According to DFT-r2SCAN, the (100) surface of BaNiGe (Pnma) (no spin) has a work function of 3.3 eV.

According to DFT-PBE, Sr4Cu13 (0001) (R-3m) has a work function of 2.2 eV.